rVV10 predicts that BiSb3P4S4 (P1) has an enthalpy of formation of -0.10 eV/atom. SCAN gives Mo2W3N5 (P-6m2) a volume per atom of 10.1 Å3/atom.